- Ta5Pd in P4/mmm, neutral helium at an interstitial site (He(i)), relative to the pure elements, supercell of 24 atoms: PET-OMat-S (machine-learned potential) energy of formation 2.28 eV
- Y4Rh3Au in P4/mmm, neutral Rh vacancy (site 1 of 2), 32-atom cell, from the pure elements: PET-OMAD-S (machine-learned potential) energy of formation 1.66 eV
- Si6CGe5 in C222, neutral oxygen at an interstitial site (O(i)), relative to the pure elements, supercell of 24 atoms: r2SCAN energy of formation -2.12 eV
- Sn3Ge2Si3 in Pmm2, neutral Ge-on-Sn antisite (site 2 of 3), 32-atom cell, from the pure elements: WC energy of formation -0.14 eV
- Ni2Cu5Al in Pbam, neutral nickel vacancy defect (VNi), relative to the pure elements, supercell of 32 atoms: r2SCAN energy of formation 1.37 eV
- AgCu19 in P-1, neutral copper vacancy defect (VCu) (site 9 of 10), 40-site supercell, μ_Ag at the Ag-rich limit: r2SCAN energy of formation 1.20 eV
- Nb3Mo13 in Pm-3m, neutral niobium vacancy defect (VNb), 32-site supercell, μ_Mo at the Mo-rich limit: r2SCAN+D3(BJ) energy of formation 3.95 eV
- TlPdF3 in Pm-3m, neutral interstitial fluorine (F(i)), relative to the pure elements, supercell of 40 atoms: HSE06 (remark: doubtful: it includes the strain energy of another functional's geometry) energy of formation -0.43 eV
- VW in Fd-3m, neutral carbon at an interstitial site (C(i)), 32-site supercell, μ_V at the V-rich limit: r2SCAN energy of formation 0.23 eV
- Ag3Sn in I4/mmm, neutral silver vacancy defect (VAg) (site 2 of 2), 32-site supercell, μ_Ag at the Ag-rich limit: HSE06 (remark: doubtful: it includes the strain energy of another functional's geometry) energy of formation 0.37 eV
- Ti4SnSiN2 in P-6m2, neutral Sn-on-Ti antisite (site 2 of 2), 32-atom cell, from the pure elements: PBEsol energy of formation 5.41 eV
- InAlO2 in R-3m, neutral interstitial oxygen (O(i)), relative to the pure elements, supercell of 28 atoms: AM05 (remark: doubtful: it includes the strain energy of another functional's geometry) energy of formation 0.01 eV
- CrPt in P4/mmm, neutral chromium-on-platinum antisite defect (CrPt), 32-site supercell, μ_Cr at the Cr-rich limit: PBEsol (remark: not the ground state; doubtful: the cells may be in different spin or electronic states, so their differences needn't come from the stated change) energy of formation 0.05 eV
- Sc6PtTe2 in P31m, neutral platinum-on-tellurium antisite defect (PtTe), relative to the pure elements, supercell of 27 atoms: PET-OMat-S (machine-learned potential) energy of formation 0.29 eV
- Au3InSnBi in R3, neutral interstitial bismuth (Bi(i)), relative to the pure elements, supercell of 24 atoms: HSE06 (remark: doubtful: it includes the strain energy of another functional's geometry) energy of formation 0.11 eV
- Ba2ZrTiO6 in Fm-3m, neutral Li interstitial, 40-atom cell, from the pure elements: r2SCAN+SOC (remark: doubtful: it includes the strain energy of another functional's geometry) energy of formation 1.20 eV